Simulation summary

| Formula | Space group | Functional | Result |
|---|---|---|---|
| LiMo3O4(PO4)3 | P-1 | r²SCAN+U | elastic constant (C44) 25.4 GPa; elastic constant (C55) 29.1 GPa; elastic constant (C66) 25.4 GPa; elastic constant (C14) -0.1 GPa; elastic constant (C15) 2.6 GPa; elastic constant (C16) 3.3 GPa |
| monoclinic Cu2NiSc8 | C2/m | DFT-r2SCAN | elastic constant (C11) 111 GPa; elastic constant (C12) 49.7 GPa; elastic constant (C13) 54.1 GPa; elastic constant (C22) 125 GPa; elastic constant (C23) 51.5 GPa; elastic constant (C33) 120 GPa |
| Ag4Zn4Al | I4/mmm | DFT-r2SCAN | elastic constant (C11) 153 GPa; elastic constant (C12) 68.0 GPa; elastic constant (C13) 100 GPa; elastic constant (C33) 112 GPa; elastic constant (C44) 61.7 GPa; elastic constant (C66) 30.8 GPa |
| orthorhombic UTl3S4 | Cmmm | r²SCAN+rVV10 | elastic constant (C44) 16.2 GPa; elastic constant (C55) 30.8 GPa; elastic constant (C66) 19.8 GPa |
| orthorhombic Pd4La3As4 | Immm | DFT-r2SCAN | elastic constant (C11) 148 GPa; elastic constant (C12) 53.9 GPa; elastic constant (C13) 69.9 GPa; elastic constant (C22) 173 GPa; elastic constant (C23) 89.1 GPa; elastic constant (C33) 175 GPa |
| rhombohedral AlGa3PdNi3 | R3 | DFT-r2SCAN | elastic constant (C15) -1.5 GPa |
| tetragonal In2Ba3O4S2 | I4/mmm | DFT-r2SCAN | elastic constant (C11) 133 GPa; elastic constant (C12) 98.7 GPa; elastic constant (C13) 31.9 GPa; elastic constant (C33) 104 GPa; elastic constant (C44) 27.1 GPa; elastic constant (C66) 84.4 GPa |
| hexagonal MoN (molybdenum mononitride) | P6_3/mmc | DFT-r2SCAN | elastic constant (C11) 637 GPa; elastic constant (C12) 219 GPa; elastic constant (C13) 220 GPa; elastic constant (C33) 776 GPa; elastic constant (C44) 229 GPa |
| orthorhombic Sc2S3 (scandium sesquisulfide) | Fddd | DFT-r2SCAN | elastic constant (C11) 104 GPa; elastic constant (C12) 32.8 GPa; elastic constant (C13) 41.2 GPa; elastic constant (C22) 125 GPa; elastic constant (C23) 24.5 GPa; elastic constant (C33) 130 GPa |
| monoclinic Mg5CaS6 | C2/m | DFT-r2SCAN | elastic constant (C44) 50.8 GPa; elastic constant (C55) 52.5 GPa; elastic constant (C66) 51.1 GPa; elastic constant (C15) 0.3 GPa; elastic constant (C25) -1.2 GPa; elastic constant (C35) -0.6 GPa |
| monoclinic In2AuCa8 | C2/m | DFT-r2SCAN | elastic constant (C44) 23.7 GPa; elastic constant (C55) 12.1 GPa; elastic constant (C66) 21.7 GPa; elastic constant (C15) -5.2 GPa; elastic constant (C25) 1.3 GPa; elastic constant (C35) -1.1 GPa |
| monoclinic Sn3GaPt2Sr2 | Cm | DFT-r2SCAN | elastic constant (C44) 55.8 GPa; elastic constant (C55) 21.8 GPa; elastic constant (C66) 23.4 GPa; elastic constant (C15) -3.6 GPa; elastic constant (C25) 0.1 GPa; elastic constant (C35) -0.8 GPa |
| orthorhombic InCoMn2 | Imm2 | DFT-r2SCAN | elastic constant (C44) 33.9 GPa; elastic constant (C55) 110 GPa; elastic constant (C66) 105 GPa |
| NbV3Se2S6 | Pmm2 | r²SCAN+rVV10 | elastic constant (C44) 9.5 GPa; elastic constant (C55) 57.2 GPa; elastic constant (C66) 8.8 GPa |
| cubic InIrNiMg | F-43m | DFT-r2SCAN | elastic constant (C11) 168 GPa; elastic constant (C12) 132 GPa; elastic constant (C44) 93.8 GPa |
| orthorhombic ZrAsS | Immm | DFT-r2SCAN | elastic constant (C11) 175 GPa; elastic constant (C12) 39.6 GPa; elastic constant (C13) 67.9 GPa; elastic constant (C22) 299 GPa; elastic constant (C23) 52.6 GPa; elastic constant (C33) 187 GPa |